Simulation summary

[r2SCAN shifted to the HSE06 gap] Bi₂MgO₄ [P4₂/mbc, tetragonal]: static refractive index n(0) = 2.13, electronic dielectric constant = 4.55, refractive index at 589 nm = 2.22, static electronic birefringence = 0.021, optical birefringence at 589 nm = 0.025, constringence = 17
[r2SCAN+U shifted to the HSE06 gap] Ga₂O₉V₄ [C2/c, monoclinic]: static refractive index n(0) = 2.21, electronic dielectric constant = 4.90, refractive index at 589 nm = 2.37, static electronic birefringence = 0.122, optical birefringence at 589 nm = 0.251, direct absorption onset at α = 1 μm⁻¹ = 2.42 eV
[r2SCAN shifted to the HSE06 gap] BLiSe₃ [P1̄, triclinic]: static refractive index n(0) = 2.32, electronic dielectric constant = 5.40, refractive index at 589 nm = 2.50, static electronic birefringence = 0.765, optical birefringence at 589 nm = 0.961, direct absorption onset at α = 1 μm⁻¹ = 2.97 eV
[r2SCAN+rVV10 shifted to the HSE06 gap] Ba₂NpSe₄ [Pbam, orthorhombic]: static refractive index n(0) = 2.37, electronic dielectric constant = 5.61, refractive index at 589 nm = 2.60, static electronic birefringence = 0.066, optical birefringence at 589 nm = 0.128, direct absorption onset at α = 1 μm⁻¹ = 2.16 eV
[r2SCAN shifted to the HSE06 gap] InNa₂O₄Tl [P2/m, monoclinic]: static refractive index n(0) = 2.00, electronic dielectric constant = 3.99, refractive index at 589 nm = 2.08, static electronic birefringence = 0.107, optical birefringence at 589 nm = 0.120, direct absorption onset at α = 1 μm⁻¹ = 3.10 eV
[r2SCAN+U shifted to the HSE06 gap] CaCeCl₆Li [P3̄1c, trigonal]: static refractive index n(0) = 1.64, electronic dielectric constant = 2.70, refractive index at 589 nm = 1.66, static electronic birefringence = 0.019, optical birefringence at 589 nm = 0.020, constringence = 59
[r2SCAN+U shifted to the HSE06 gap] LiMn₂(PO₄)₂·2H₂O [P1, triclinic]: static refractive index n(0) = 1.69, electronic dielectric constant = 2.87, refractive index at 589 nm = 1.74, static electronic birefringence = 0.156, optical birefringence at 589 nm = 0.192, direct absorption onset at α = 1 μm⁻¹ = 2.33 eV
[r2SCAN shifted to the HSE06 gap] FO₄PmS [Pnma, orthorhombic]: static refractive index n(0) = 1.62, electronic dielectric constant = 2.63, refractive index at 589 nm = 1.64, static electronic birefringence = 0.032, optical birefringence at 589 nm = 0.033, constringence = 72
[r2SCAN+U shifted to the HSE06 gap] BaCoO₈Te₂ [C2/m, monoclinic]: static refractive index n(0) = 1.88, electronic dielectric constant = 3.52, refractive index at 589 nm = 1.94, static electronic birefringence = 0.067, optical birefringence at 589 nm = 0.084, direct absorption onset at α = 1 μm⁻¹ = 3.22 eV
[r2SCAN+rVV10 shifted to the HSE06 gap] CuLaTe₂ [P2₁/c, monoclinic]: static refractive index n(0) = 3.32, electronic dielectric constant = 11.0, refractive index at 589 nm = 4.06, static electronic birefringence = 0.180, optical birefringence at 589 nm = 0.405, direct absorption onset at α = 1 μm⁻¹ = 1.29 eV
[r2SCAN+U shifted to the HSE06 gap] Rb2KCeBr6 [P21/c]: static refractive index n(0) = 1.58, electronic dielectric constant = 2.51, refractive index at 589 nm = 1.60, static electronic birefringence = 0.004, optical birefringence at 589 nm = 0.005, constringence = 52
[r2SCAN+rVV10 shifted to the HSE06 gap] C₂₂H₂₈CuN₂O₁₀ [P1̄, triclinic]: static refractive index n(0) = 1.65, electronic dielectric constant = 2.74, refractive index at 589 nm = 1.68, static electronic birefringence = 0.240, optical birefringence at 589 nm = 0.265, constringence = 36
[r2SCAN shifted to the HSE06 gap] H₃KNO₃P [P2₁/c, monoclinic]: static refractive index n(0) = 1.52, electronic dielectric constant = 2.30, refractive index at 589 nm = 1.53, static electronic birefringence = 0.041, optical birefringence at 589 nm = 0.042, constringence = 77
[r2SCAN shifted to the HSE06 gap with spin–orbit coupling] AgSSbSe [R3m, rhombohedral]: static refractive index n(0) = 3.13, electronic dielectric constant = 9.82, refractive index at 589 nm = 3.92, static electronic birefringence = 0.458, optical birefringence at 589 nm = 0.623, direct absorption onset at α = 1 μm⁻¹ = 1.73 eV
[r2SCAN shifted to the HSE06 gap] Am₂Be₂GeO₇ [P4̄2₁m, tetragonal]: static refractive index n(0) = 1.93, electronic dielectric constant = 3.72, refractive index at 589 nm = 1.99, static electronic birefringence = 0.094, optical birefringence at 589 nm = 0.127, constringence = 16
[r2SCAN+rVV10 shifted to the HSE06 gap] C₂₂H₂₈Cd₃N₂O₁₄P₂ [P1̄, triclinic]: static refractive index n(0) = 1.71, electronic dielectric constant = 2.94, refractive index at 589 nm = 1.74, static electronic birefringence = 0.120, optical birefringence at 589 nm = 0.138, constringence = 39
[r2SCAN+U shifted to the HSE06 gap] CaMnO₁₂P₄ [C2/c, monoclinic]: static refractive index n(0) = 1.58, electronic dielectric constant = 2.49, refractive index at 589 nm = 1.59, static electronic birefringence = 0.022, optical birefringence at 589 nm = 0.023, constringence = 75
[r2SCAN shifted to the HSE06 gap] Ba₂FInO₃ [P4/nmm, tetragonal]: static refractive index n(0) = 1.86, electronic dielectric constant = 3.48, refractive index at 589 nm = 1.90, static electronic birefringence = 0.004, optical birefringence at 589 nm = 0.002, constringence = 35
[r2SCAN shifted to the HSE06 gap] spinel Lu₂MgS₄: static refractive index n(0) = 2.26, electronic dielectric constant = 5.12, refractive index at 589 nm = 2.37, constringence = 17, direct absorption onset at α = 1 μm⁻¹ = 3.70 eV, calculated energy difference ΔE (absorption onset minus band gap) = 0.82 eV
[r2SCAN shifted to the HSE06 gap with spin–orbit coupling] BiRbSeTe [R3m, rhombohedral]: static refractive index n(0) = 3.38, electronic dielectric constant = 11.4, refractive index at 589 nm = 3.77, static electronic birefringence = 0.525, optical birefringence at 589 nm = 0.214, direct absorption onset at α = 1 μm⁻¹ = 1.20 eV
[r2SCAN shifted to the HSE06 gap] SnP7 [P21/c]: static refractive index n(0) = 3.50, electronic dielectric constant = 12.2, refractive index at 589 nm = 4.22, static electronic birefringence = 0.207, optical birefringence at 589 nm = 0.378, direct absorption onset at α = 1 μm⁻¹ = 1.60 eV
[r2SCAN+U shifted to the HSE06 gap] CeF₆NaNi [P3̄1c, trigonal]: static refractive index n(0) = 1.47, electronic dielectric constant = 2.17, refractive index at 589 nm = 1.48, static electronic birefringence = 0.046, optical birefringence at 589 nm = 0.048, constringence = 84
[r2SCAN+rVV10 shifted to the HSE06 gap] Ag₂Cl₂ITl [P2₁/m, monoclinic]: static refractive index n(0) = 2.16, electronic dielectric constant = 4.66, refractive index at 589 nm = 2.25, static electronic birefringence = 0.071, optical birefringence at 589 nm = 0.094, constringence = 16
[r2SCAN+U+rVV10 shifted to the HSE06 gap] AgCo₂F₁₂ [P1̄, triclinic]: static refractive index n(0) = 2.35, electronic dielectric constant = 5.53, refractive index at 589 nm = 3.32, static electronic birefringence = 0.459, optical birefringence at 589 nm = 1.559, direct absorption onset at α = 1 μm⁻¹ = 1.95 eV